First-principles data

With harmonic transition-state theory on r²SCAN+rVV10//rev-vdW-DF2, we obtain for the reaction Si2H6* → SiH3SiH2* + H* on Si-terminated tetragonal WSi2(112) precovered with 9.6 Si per nm² (1.24 nm² cell) (remark: the same calculation in rev-vdW-DF2 missed its lab check on clean surfaces' barriers; the surface itself rearranges) a decadic logarithm of the forward rate coefficient in s⁻¹ at 200 °C of 9.4, a decadic logarithm of the forward rate coefficient in s⁻¹ at 300 °C of 9.8, a decadic logarithm of the forward rate coefficient in s⁻¹ at 400 °C of 10.0, a log10 k$_{b}$ (s⁻¹ per site, unit coverages) at 300 °C of 1.0 and a log10 of the reactive sticking coefficient at 300 °C of -0.1.

Calculations on the reaction Ru(cymene)(chd)* → Ru(cyclo[CH2CHCHCHCHCH])(cymene)* + H* on Ru(10-15) precovered with 5.9 CO per nm² (1.69 nm² cell, chd: 1,3-cyclohexadiene, cymene: p-cymene) with harmonic transition-state theory on r²SCAN+rVV10//rev-vdW-DF2 (remark: the same calculation in rev-vdW-DF2 missed its lab check on clean surfaces' barriers; an adsorbate's ring lies on the surface, and has nearly left its metal; the barrier may be too high, as the path starts above the reactants' lowest state; may be too fast, as any rise to the separated fragments isn't counted) yield a decadic logarithm of the forward rate coefficient in s⁻¹ at 200 °C of 10.1, a decadic logarithm of the forward rate coefficient in s⁻¹ at 300 °C of 10.6 and a decadic logarithm of the forward rate coefficient in s⁻¹ at 400 °C of 11.0.

Calculations on the reaction Mo((CH3)3CN)2(N(CH3)2)2* → Mo((CH3)3CN)2(N(CH3)2)* + N(CH3)2* on Si-terminated tetragonal MoSi2(112) precovered with 3.6 I per nm² (lateral cell area: 1.65 nm²) with harmonic transition-state theory on optB88-vdW//rev-vdW-DF2 (remark: the same calculation in rev-vdW-DF2 missed its lab check on clean surfaces' barriers; no saddle was found on the path; may be too fast, as any rise to the separated fragments isn't counted) yield a decadic logarithm of the forward rate coefficient in s⁻¹ at 200 °C of 4.0, a decadic logarithm of the forward rate coefficient in s⁻¹ at 300 °C of 5.8 and a decadic logarithm of the forward rate coefficient in s⁻¹ at 400 °C of 7.0.

Calculations on the reaction (CH3)2NNH2* → N(CH3)2* + NH2* on Mo(110) precovered with 10.7 O per nm² (1.12 nm² cell) with harmonic transition-state theory on optB88-vdW//rev-vdW-DF2 (remark: the same calculation in rev-vdW-DF2 missed its lab check on clean surfaces' barriers; the layer rearranges into a higher form than its reference, and a lower one may exist; the layer has a lower arrangement that the search missed) yield a decadic logarithm of the forward rate coefficient in s⁻¹ at 200 °C of 7.2, a decadic logarithm of the forward rate coefficient in s⁻¹ at 300 °C of 8.3 and a decadic logarithm of the forward rate coefficient in s⁻¹ at 400 °C of 9.1.

Calculations on the reaction TiCpCl3* + H* → TiCpCl2* + HCl* on Si-terminated TiSi(210) (axes b < c < a) with harmonic transition-state theory on r²SCAN+rVV10//rev-vdW-DF2 (remark: the same calculation in rev-vdW-DF2 missed its lab check on barriers; only an estimate, as no saddle converged) yield a log₁₀(k$_{1}$/s⁻¹), forward step, per site with θ = 1 for each adsorbed reactant, T = 200 °C of -3.7, a log₁₀(k$_{1}$/s⁻¹), forward step, per site with θ = 1 for each adsorbed reactant, T = 300 °C of -0.5, a log₁₀(k$_{1}$/s⁻¹), forward step, per site with θ = 1 for each adsorbed reactant, T = 400 °C of 1.7 and a log10 k$_{b}$ (s⁻¹ per site, unit coverages) at 300 °C of 5.1.

With harmonic transition-state theory on RPBE//rev-vdW-DF2, we obtain for CH$_{3}$CH$_{2}$CH$_{2}$CH$_{2}$* → CH$_{3}$CH$_{2}$CH$_{2}$CH* + H* on Si-terminated HfSi(210) (b < c < a) a decadic logarithm of the forward rate coefficient in s⁻¹ at 200 °C of 5.8, a decadic logarithm of the forward rate coefficient in s⁻¹ at 300 °C of 7.1, a decadic logarithm of the forward rate coefficient in s⁻¹ at 400 °C of 8.0 and a log10 k$_{b}$ (s⁻¹ per site, unit coverages) at 300 °C of 4.0.

Calculations on the reaction Ti(N(CH3)2)2Cl2* + SiI3* → Ti(N(CH3)2)2Cl* + SiClI3* on Si/Ti-terminated C54-TiSi2(131) (axes a < b < c) with harmonic transition-state theory on optB88-vdW//rev-vdW-DF2 (remark: the same calculation in rev-vdW-DF2 missed its lab check on barriers; close to its periodic image, so may depend on the cell's size; the barrier may be far too high, as the top wasn't joined to the reactant; no saddle, as the path falls straight to the products; a reactant or product has no intact minimum) yield a log₁₀(k$_{1}$/s⁻¹), forward step, per site with θ = 1 for each adsorbed reactant, T = 200 °C of -1.4, a log₁₀(k$_{1}$/s⁻¹), forward step, per site with θ = 1 for each adsorbed reactant, T = 300 °C of 1.2 and a log₁₀(k$_{1}$/s⁻¹), forward step, per site with θ = 1 for each adsorbed reactant, T = 400 °C of 3.0.

Calculations on the dissociation of adsorbed N$_{2}$O into adsorbed NO and N on Cl-precovered Ir(111) (7.8 Cl atoms per nm²) (lateral cell area: 1.03 nm²) with harmonic transition-state theory on rev-vdW-DF2 (remark: this method missed its lab check on clean surfaces' barriers; the search may have missed a lower arrangement of the layer; an earlier saddle may be higher) yield a decadic logarithm of the forward rate coefficient in s⁻¹ at 200 °C of 0.4, a decadic logarithm of the forward rate coefficient in s⁻¹ at 300 °C of 2.1, a decadic logarithm of the forward rate coefficient in s⁻¹ at 400 °C of 3.3 and a log10 of the reactive sticking coefficient at 300 °C, neglecting site blocking by the layer of -10.8.

Calculations on the reaction Ni(Me-amd)2* + H* → Ni(Me-amd)* + HMe-amd* on Al-terminated NiAl(100) (HMe-amd: N,N'-dimethylacetamidine, Me-amd: N,N'-dimethylacetamidinate) with harmonic transition-state theory on r²SCAN+rVV10//rev-vdW-DF2 (remark: the same calculation in rev-vdW-DF2 missed its lab check on barriers; a lower path, on which other bonds change too, may exist; the barrier may be far too high, as the path may not begin at the reactant's lowest pose) yield a log₁₀(k$_{1}$/s⁻¹), forward step, per site with θ = 1 for each adsorbed reactant, T = 200 °C of -4.0, a log₁₀(k$_{1}$/s⁻¹), forward step, per site with θ = 1 for each adsorbed reactant, T = 300 °C of -1.1, a log₁₀(k$_{1}$/s⁻¹), forward step, per site with θ = 1 for each adsorbed reactant, T = 400 °C of 1.0 and a log10 k$_{b}$ (s⁻¹ per site, unit coverages) at 300 °C of -3.8.

With harmonic transition-state theory on r²SCAN+rVV10//rev-vdW-DF2, we obtain for the splitting of adsorbed Si$_{2}$Cl$_{6}$ into adsorbed SiCl$_{2}$SiCl$_{3}$ and one chlorine adatom on Si-terminated Mo$_{3}$Si(110) with silicon predeposited at an areal density of 8.9 atoms/nm² (lateral cell area: 1.35 nm²) (remark: the same calculation in rev-vdW-DF2 missed its lab check on clean surfaces' barriers; the saddle is mainly another motion than the bond's breaking; may be too fast, as any rise to the separated fragments isn't counted) a decadic logarithm of the forward rate coefficient in s⁻¹ at 200 °C of 5.9, a decadic logarithm of the forward rate coefficient in s⁻¹ at 300 °C of 7.0, a decadic logarithm of the forward rate coefficient in s⁻¹ at 400 °C of 7.8 and a log10 of the reactive sticking coefficient at 300 °C of -5.1.

With harmonic transition-state theory on r²SCAN+rVV10//rev-vdW-DF2, we obtain for SiH$_{4}$(ad) → SiH$_{3}$(ad) + H(ad) on Ni/Si-terminated NiSi(111) precovered with CH$_{2}$CHCH$_{2}$ at 1.7 × 10¹⁴ cm⁻² (lateral cell area: 1.16 nm²) (remark: the same calculation in rev-vdW-DF2 missed its lab check on clean surfaces' barriers; it may split as it lands) a decadic logarithm of the forward rate coefficient in s⁻¹ at 200 °C of 11.5, a decadic logarithm of the forward rate coefficient in s⁻¹ at 300 °C of 11.6 and a decadic logarithm of the forward rate coefficient in s⁻¹ at 400 °C of 11.7.

Calculations on the reaction Hf(N(CH3)2)4(NH)* → Hf(HN(CH3)2)(N(CH3)2)3N* on Hf/N-terminated HfN(100) with harmonic transition-state theory on r²SCAN+rVV10//rev-vdW-DF2 (remark: the same calculation in rev-vdW-DF2 missed its lab check on barriers) yield a decadic logarithm of the forward rate coefficient in s⁻¹ at 200 °C of -4.4, a decadic logarithm of the forward rate coefficient in s⁻¹ at 300 °C of -1.6, a decadic logarithm of the forward rate coefficient in s⁻¹ at 400 °C of 0.4 and a log10(k$_{rev}$/s⁻¹) at 300 °C of 6.2.

Calculations on the dissociation of adsorbed CH$_{2}$N to adsorbed HCN and H on Sc/Si-terminated ScSi(010) (unit cell with c < a < b) with harmonic transition-state theory on optB88-vdW//rev-vdW-DF2 (remark: the same calculation in rev-vdW-DF2 missed its lab check on barriers) yield a decadic logarithm of the forward rate coefficient in s⁻¹ at 200 °C of 5.9, a decadic logarithm of the forward rate coefficient in s⁻¹ at 300 °C of 7.1, a decadic logarithm of the forward rate coefficient in s⁻¹ at 400 °C of 7.9 and a log10 k$_{b}$ (s⁻¹ per site, unit coverages) at 300 °C of 7.1.

Calculations on the step Ti(CH$_{3}$C(CH$_{3}$)O)* → Ti* + CH$_{3}$C(CH$_{3}$)O* on the Si/Ti-terminated Ti$_{5}$Si$_{3}$(0001) surface with harmonic transition-state theory on RPBE//rev-vdW-DF2 yield a decadic logarithm of the forward rate coefficient in s⁻¹ at 200 °C of 5.6, a decadic logarithm of the forward rate coefficient in s⁻¹ at 300 °C of 6.8 and a decadic logarithm of the forward rate coefficient in s⁻¹ at 400 °C of 7.6.

Calculations on the reaction Rh(acac)(cod)* → Rh(cyclo[CCH2CH2CHCHCH2CH2CH])(acac)* + H* on Rh(211) precovered with 7.9 O per nm² (1.78 nm² cell, acac: acetylacetonate, cod: 1,5-cyclooctadiene) with harmonic transition-state theory on r²SCAN+rVV10//rev-vdW-DF2 (remark: the same calculation in rev-vdW-DF2 missed its lab check on clean surfaces' barriers; the surface itself rearranges; the slab's lower magnetic state isn't used; may be too fast, as any rise to the separated fragments isn't counted) yield a decadic logarithm of the forward rate coefficient in s⁻¹ at 200 °C of 3.8, a decadic logarithm of the forward rate coefficient in s⁻¹ at 300 °C of 5.4 and a decadic logarithm of the forward rate coefficient in s⁻¹ at 400 °C of 6.4.

With harmonic transition-state theory on RPBE//rev-vdW-DF2, we obtain for the reaction Cu(CH3)* + H* → Cu* + CH4* on Al/Cu-terminated η2-CuAl(001) (axes b < c < a) (remark: a lower minimum lies just before the saddle) a log₁₀(k$_{1}$/s⁻¹), forward step, per site with θ = 1 for each adsorbed reactant, T = 200 °C of 2.7, a log₁₀(k$_{1}$/s⁻¹), forward step, per site with θ = 1 for each adsorbed reactant, T = 300 °C of 4.7 and a log₁₀(k$_{1}$/s⁻¹), forward step, per site with θ = 1 for each adsorbed reactant, T = 400 °C of 6.0.